crystal, symmetry, case, method, remark, result
zirconium niobium nitride Zr3Nb4N7, "Cm, #8", "V_{Zr}^0 (site 3 of 3), 42-atom cell, from the pure elements", r²SCAN+D3(BJ)-ATM, -, formation energy 2.02 eV
half-Heusler ZrIrAs, F-43m, "(110) surface, 12.9 Å film", HSE12s, -, calculated smallest direct gap 0.312 eV
Pb5SnSe6, Amm2, -, HSE06, -, calculated band gap 1.17 eV
TiMoC, R3m, "(11-20) surface, 4.5 Å film", MS-PBEl, -, work function 3.38 eV
Ti-Cr-Ga compound Ti6CrGa5, "Immm, #71", "(001) face, 12.0 Å film", HSE06, -, work function 4.40 eV
beryllium zinc selenide BeZn2Se3, "P3m1, #156", -, PBE0+SOC, -, volume 21.1 Å³ per atom
Fr2PtH2, I4/mmm, "Co substituting for Pt, 1 in 5", r2SCAN, -, substitution energy 2.73 eV
LaRu2GeP, I4mm, -, PET-OMat-S (machine-learned potential), without LO-TO splitting, highest zone-center phonon 348 cm⁻¹
Cr-Co-Ga compound CrCo4Ga3, "P4/mmm, #123", -, PBEsol+DMFT, -, largest lasting moment of a d shell in the paramagnet 2.047 μB; largest instantaneous moment of a d shell 2.761 μB
NbMo3S4Se4, "P-6m2, #187", "V_{Se}^0 (next to 3 Mo), 36-atom cell, from the pure elements", HSE06+D3(BJ), doubtful: it includes the strain energy of another functional's geometry, formation energy 3.77 eV
Heusler TiRu2Sn, -, -, HSE06, -, calculated band gap 0.69 eV
cesium gold arsenide Cs5AuAs2, "R-3m, #166", "(11-20) face, 15.3 Å film", HSE06, -, calculated smallest direct gap 0.594 eV
Cd4HgSeTe4, "Imm2, #44", -, HSE12, -, calculated smallest direct gap 1.264 eV; hole mass (harmonic mean over directions) 0.254 m_e
MgIr2In, Fm-3m, -, vdW-DF-C09, -, density of states within about 0.4 eV of the Fermi level 0.375 states/eV per atom
1T-TiS2, -, "Bi_{S}, 1 in 18", HSE06+D3(BJ), doubtful: it includes the strain energy of another functional's geometry, substitution energy 2.72 eV
Pt-Al compound PtAl8, "I4/mmm, #139", "Ir_{Pt}, 1 in 8", r²SCAN+rVV10, -, density of states within about 0.4 eV of the Fermi level 0.378 states/eV per atom